1. CaPtZnSi2 in I-4m2, no. 119: r2SCAN imaginary part of the interband dielectric function at 3 eV 17, imaginary part of the interband dielectric function at 5 eV 6.8
2. La5Mg2Ru3 in I213, no. 199: r2SCAN imaginary part of the interband dielectric function at 3 eV 17, imaginary part of the interband dielectric function at 5 eV 6.0
3. Y2Rh3IrGe4 in P-4m2, no. 115: r2SCAN imaginary part of the interband dielectric function at 0.5 eV 43, imaginary part of the interband dielectric function at 0.75 eV 37, imaginary part of the interband dielectric function at 1 eV 27, imaginary part of the interband dielectric function at 1.25 eV 22, imaginary part of the interband dielectric function at 1.5 eV 18, imaginary part of the interband dielectric function at 2 eV 16
4. Cu2PdTe4 in Imma, no. 74: r2SCAN imaginary part of the interband dielectric function at 3 eV 4.1, imaginary part of the interband dielectric function at 5 eV 7.1